B2GP-PLYP-D3(BJ)//ωB97X-D3(BJ) run on the gas-phase dissociative ionization e⁻ + SiCl2(NCO) → SiCl2⁺ + NCO + 2 e⁻ (remark: not checked against measurements) finished: thermochemical threshold energy at 0 K = 12.81 eV